DFT results

amorphous multicomponent oxide with In, Ga and Zn cations in a mole ratio of 10:1:1, O atom (bonded to 2 In and 1 Ga; to 3 In and 1 Ga without the defect; 3.08 Å from the defect) at an O vacancy holding one H (charge +1; as H on metal; the missing O was bonded to 3 In and 1 Zn; nearest metals In at 2.1 Å, In at 2.2 Å, Zn at 2.4 Å, In at 2.8 Å and In at 3.4 Å); HSE06 on r2SCAN geometries (remark: such values missed their lab check; a learned potential made the glass); quadrupole coupling C_Q of ¹⁷O 4.48 MHz
amorphous multicomponent oxide with In, Ga and Zn cations in a mole ratio of 2:1:3, O atom (bonded to 2 In and 2 Zn; 2.81 Å from the defect) at interstitial H (charge -1; as a hydroxyl; nearest metals In at 2.5 Å, Zn at 2.7 Å, In at 2.8 Å, In at 2.8 Å and In at 3.1 Å); HSE06 on r2SCAN geometries (remark: such values missed their lab check; a learned potential made the glass; it may ionize in a larger cell; metals trap two of the electrons, and in HSE06 such forms are almost never as stable as charge +1; includes a lasting rearrangement of the glass); quadrupole coupling C_Q of ¹⁷O 1.15 MHz
amorphous InGaZnO4 of low density (5.24 g/cm³), O atom (bonded to 1 In and 2 Ga at 1.84 to 2.11 Å) (the lower in coupling of 2 such), defect-free, quenched sample 1; r²SCAN (remark: such values missed their lab check; a learned potential made the glass); quadrupole coupling C_Q of ¹⁷O -4.99 MHz; field-gradient asymmetry η 0.70
amorphous multicomponent oxide with In, Ga and Zn cations in a mole ratio of 1:2:1, O atom (bonded to 2 In and 2 Ga at 2.04 to 2.19 Å), no defects, quench #2; r2SCAN with semicore states (remark: such values missed their lab check; a learned potential made the glass); quadrupole coupling C_Q of ¹⁷O -2.29 MHz
amorphous multicomponent oxide with In, Ga and Zn cations in a mole ratio of 1:3:2, O atom (bonded to 3 Ga; 3.03 Å from the defect) at an O vacancy (charge 0; the missing O was bonded to 3 Ga; nearest metals Ga at 1.4 Å, Ga at 1.7 Å, Ga at 2.1 Å, Ga at 3.5 Å and Ga at 3.5 Å); LAK on r2SCAN geometries (remark: such values missed their lab check; a learned potential made the glass); quadrupole coupling C_Q of ¹⁷O 3.69 MHz
amorphous multicomponent oxide with In, Ga and Zn cations in a mole ratio of 2:1:2, O atom (bonded to 1 In and 3 Zn; 3.96 Å from the defect) at interstitial H (charge -1; as a hydroxyl; nearest metals Zn at 2.5 Å, In at 2.7 Å, Ga at 2.7 Å, Ga at 2.9 Å and Ga at 3.0 Å); r²SCAN (remark: such values missed their lab check; a learned potential made the glass; it may ionize in a larger cell; metals trap two of the electrons, and in HSE06 such forms are almost never as stable as charge +1; includes a lasting rearrangement of the glass); quadrupole coupling C_Q of ¹⁷O 2.52 MHz; field-gradient asymmetry η 0.46
amorphous In-Ga-Zn oxide (In:Ga:Zn = 3:1:2), O atom (bonded to 1 In, 1 Ga and 1 Zn; 3.70 Å from the defect) at an O vacancy holding one H (charge +1; as H on metal; the missing O was bonded to 3 In; nearest metals In at 2.1 Å, In at 2.2 Å, In at 2.6 Å, Zn at 3.3 Å and Zn at 3.5 Å); HSE06 on r2SCAN geometries (remark: such values missed their lab check; a learned potential made the glass); quadrupole coupling C_Q of ¹⁷O 3.95 MHz
amorphous In-Zn-O with In:Zn = 1:3, O atom (neighbours Zn at 1.91 Å (which has 3 O), Zn at 2.00 Å (4 O), Zn at 2.01 Å (4 O), In at 2.14 Å (5 O); 3.08 Å from the defect) at an O vacancy (charge +2; the missing O was bonded to 2 In and 2 Zn; nearest metals In at 2.2 Å, Zn at 2.5 Å, Zn at 2.5 Å, In at 2.7 Å and In at 3.2 Å); r²SCAN (remark: such values missed their lab check; a learned potential made the glass); quadrupole coupling C_Q of ¹⁷O 2.23 MHz; field-gradient asymmetry η 0.60
amorphous In-Zn oxide (In:Zn = 1:2), O atom (bonded to 2 In and 2 Zn; 3.30 Å from the defect) at interstitial H (charge -1; as H on metal; nearest metals Zn at 1.6 Å, In at 1.9 Å, Zn at 2.7 Å, Zn at 2.8 Å and Zn at 2.8 Å); r²SCAN (remark: such values missed their lab check; a learned potential made the glass; the structure isn't a minimum in HSE06; usually not the lowest form at this charge); quadrupole coupling C_Q of ¹⁷O 2.80 MHz; field-gradient asymmetry η 0.55
amorphous multicomponent oxide with In, Ga and Zn cations in a mole ratio of 5:1:3, O atom (bonded to 2 In and 2 Zn; 3.83 Å from the defect) at interstitial H (charge -1; as a hydroxyl; nearest metals Zn at 2.4 Å, Ga at 2.5 Å, In at 2.6 Å, In at 2.7 Å and In at 2.8 Å); HSE06 on r2SCAN geometries (remark: such values missed their lab check; a learned potential made the glass; metals trap two of the electrons, and in HSE06 such forms are almost never as stable as charge +1); quadrupole coupling C_Q of ¹⁷O 1.92 MHz
amorphous In-Zn-O with In:Zn = 5:1, O atom (bonded to 4 In; 3.46 Å from the defect) at interstitial H (charge -1; as H on metal; nearest metals In at 1.9 Å, In at 1.9 Å, In at 2.1 Å, In at 3.0 Å and In at 3.2 Å); r²SCAN (remark: such values missed their lab check; a learned potential made the glass; usually not the lowest form at this charge); quadrupole coupling C_Q of ¹⁷O -3.10 MHz; field-gradient asymmetry η 0.87
amorphous Ga2O3, O atom (bonded to 3 Ga at 1.88 to 1.98 Å), no defects, quench #4; r2SCAN with semicore states (remark: such values missed their lab check; a learned potential made the glass); quadrupole coupling C_Q of ¹⁷O 6.73 MHz
amorphous multicomponent oxide with In, Ga and Zn cations in a mole ratio of 1:1:4, O atom (bonded to 1 In, 1 Ga and 2 Zn; 3.49 Å from the defect) at interstitial H (charge +1; as a hydroxyl; nearest metals Zn at 2.5 Å, In at 2.6 Å, Ga at 2.7 Å, In at 2.8 Å and Zn at 2.9 Å); LAK on r2SCAN geometries (remark: such values missed their lab check; a learned potential made the glass); quadrupole coupling C_Q of ¹⁷O 2.43 MHz
amorphous multicomponent oxide with In, Ga and Zn cations in a mole ratio of 3:2:1, O atom (bonded to 2 In and 2 Ga at 1.90 to 2.41 Å), no defects, quench #1; r²SCAN (remark: such values missed their lab check; a learned potential made the glass); quadrupole coupling C_Q of ¹⁷O 3.61 MHz; field-gradient asymmetry η 0.89
amorphous In-Ga-Zn oxide (In:Ga:Zn = 4:2:3), O atom (bonded to 3 In and 1 Ga; 2.92 Å from the defect) at interstitial H (charge -1; as H on metal; nearest metals In at 1.9 Å, In at 1.9 Å, Ga at 2.8 Å, Ga at 2.9 Å and In at 3.2 Å); LAK on r2SCAN geometries (remark: such values missed their lab check; a learned potential made the glass; usually not the lowest form at this charge; the sign means little, as η is near 1); quadrupole coupling C_Q of ¹⁷O 1.04 MHz
amorphous In-Ga-Zn oxide (In:Ga:Zn = 1:1:2), O atom (bonded to 1 Ga and 2 Zn; 3.03 Å from the defect) at interstitial H (charge +1; as a hydroxyl; nearest metals Zn at 2.4 Å, Zn at 2.6 Å, Zn at 2.9 Å, In at 2.9 Å and In at 3.4 Å); HSE06 on r2SCAN geometries (remark: such values missed their lab check; a learned potential made the glass); quadrupole coupling C_Q of ¹⁷O 5.02 MHz
amorphous In2O3, O atom (bonded to 3 In at 2.02 to 2.22 Å), no defects, quench #1; r²SCAN (remark: such values missed their lab check; a learned potential made the glass; the sign means little, as η is near 1); quadrupole coupling C_Q of ¹⁷O -4.67 MHz; field-gradient asymmetry η 0.94
amorphous Ga-Zn-O with Ga:Zn = 1:2, O atom (bonded to 1 Ga and 2 Zn; 3.70 Å from the defect) at an O vacancy (charge +2; the missing O was bonded to 4 Zn; nearest metals Zn at 2.1 Å, Zn at 2.4 Å, Zn at 2.5 Å, Zn at 2.9 Å and Ga at 3.0 Å); HSE06 on r2SCAN geometries (remark: such values missed their lab check; a learned potential made the glass; includes a lasting rearrangement of the glass); quadrupole coupling C_Q of ¹⁷O 6.45 MHz
amorphous In-Ga-O with In:Ga = 1:1, O atom (bonded to 3 Ga; 2.96 Å from the defect) at an O vacancy holding two H (charge 0; as two H on metals; the missing O was bonded to 1 In and 2 Ga; nearest metals Ga at 1.9 Å, Ga at 2.0 Å, In at 2.2 Å, In at 3.2 Å and Ga at 3.2 Å); LAK on r2SCAN geometries (remark: such values missed their lab check; a learned potential made the glass); quadrupole coupling C_Q of ¹⁷O 5.27 MHz
amorphous In-Ga-O with In:Ga = 1:5, O atom (bonded to 3 Ga; 3.64 Å from the defect) at interstitial H (charge +1; as a hydroxyl; nearest metals Ga at 2.3 Å, Ga at 2.4 Å, Ga at 2.5 Å, In at 3.1 Å and In at 3.2 Å); HSE06 on r2SCAN geometries (remark: such values missed their lab check; a learned potential made the glass); quadrupole coupling C_Q of ¹⁷O 5.66 MHz
amorphous multicomponent oxide with In, Ga and Zn cations in a mole ratio of 2:3:1, O atom (bonded to 3 Ga at 1.89 to 1.92 Å), no defects, quench #1; r²SCAN (remark: such values missed their lab check; a learned potential made the glass); quadrupole coupling C_Q of ¹⁷O 5.88 MHz; field-gradient asymmetry η 0.50
amorphous Ga-Zn-O with Ga:Zn = 2:1, O atom (bonded to 3 Ga and 1 Zn; 3.23 Å from the defect) at interstitial H (charge -1; as H on metal; nearest metals Zn at 1.7 Å, Zn at 1.8 Å, Zn at 1.9 Å, Ga at 3.1 Å and Ga at 3.5 Å); LAK on r2SCAN geometries (remark: such values missed their lab check; a learned potential made the glass; usually not the lowest form at this charge; includes a lasting rearrangement of the glass); quadrupole coupling C_Q of ¹⁷O -1.88 MHz
amorphous multicomponent oxide with In, Ga and Zn cations in a mole ratio of 1:3:6, O atom (bonded to 1 In, 1 Ga and 2 Zn; 3.22 Å from the defect) at an O vacancy holding two H (charge +2; as one H on metal and a hydroxyl; the missing O was bonded to 1 Ga and 3 Zn; nearest metals Ga at 1.8 Å, Zn at 2.1 Å, Zn at 2.3 Å, Zn at 2.8 Å and Zn at 3.3 Å); LAK on r2SCAN geometries (remark: such values missed their lab check; a learned potential made the glass; the structure isn't a minimum in HSE06); quadrupole coupling C_Q of ¹⁷O -2.73 MHz
amorphous In-Zn-O with In:Zn = 2:1, O atom (of a hydroxyl; neighbours Zn at 2.05 Å (which has 4 O), In at 2.21 Å (6 O), Zn at 2.30 Å (5 O); H at 0.996 Å; 1.0 Å from the defect) at interstitial H (charge +1; as a hydroxyl; nearest metals Zn at 2.4 Å, In at 2.7 Å, In at 2.7 Å, Zn at 2.8 Å and In at 2.9 Å); HSE06 on r2SCAN geometries (remark: such values missed their lab check; a learned potential made the glass; includes a lasting rearrangement of the glass); quadrupole coupling C_Q of ¹⁷O -4.40 MHz; field-gradient asymmetry η 0.58